compound; case; theory; remark; result
amorphous indium gallium zinc oxide with an atomic ratio of In:Ga:Zn = 3:1:1; "O atom (of a hydroxyl; neighbours In at 2.10 Å (which has 6 O), In at 2.11 Å (5 O), In at 2.25 Å (6 O); H at 0.991 Å; 0.99 Å from the defect) at interstitial H (charge +1; as a hydroxyl; nearest metals In at 2.3 Å, In at 2.6 Å, In at 2.7 Å, In at 2.9 Å and In at 3.3 Å), broadening of 1 eV, energy axis shifted so the ZnO peak matches experiment"; r²SCAN with half a core hole; "such values missed their lab check; a learned potential made the glass; includes a lasting rearrangement of the glass"; "O K-edge absorption onset at a cross section of 0.25 Mb 533.57 eV; absorption-weighted mean photon energy ⟨E⟩ at the O K edge from 528 to 548 eV 540.51 eV; E_peak (O K-edge XAS, peak 1 of 3) 536.0 eV; position of the 2nd of 3 oxygen K-edge absorption peaks 541.4 eV; E_peak (O K-edge absorption, peak 3 of 3) 543.8 eV"
amorphous In-Ga oxide (In:Ga = 1:5); O atom (neighbours Ga at 1.84 Å (which has 4 O), Ga at 1.85 Å (4 O), In at 2.19 Å (6 O)), defect-free, quenched sample 8, 1 eV broadening, energy scale calibrated to ZnO's measured peak; r²SCAN with half a core hole; "such values missed their lab check; a learned potential made the glass"; "O K-edge absorption onset at a cross section of 0.25 Mb 532.78 eV; absorption-weighted mean photon energy ⟨E⟩ at the O K edge from 528 to 548 eV 539.09 eV; E_peak (O K-edge XAS, peak 1 of 2) 534.6 eV; position of the 2nd of 2 oxygen K-edge absorption peaks 538.2 eV"